DFT results

Calculations on interstitial O near the SiO2/4H-SiC interfaces on both polar faces (model 3) (0.7 Å into the amorphous SiO2 from interface 1, the Si face, (0001), of 4H-SiC against SiO2, bonded to 1 C + 1 Si at charge +2, bonded to 2 Si at charge -2) with HSE06 hybrid DFT (remark: one site in one model) yield a net spin magnetic moment in charge state +2 of 0.00 μ_B, a d(O–C), shortest bond of the O atom, q = +2 of 1.257 angstrom and an atomic charge of O in the intrinsic atomic orbital basis, charge state +2 of -0.37 e.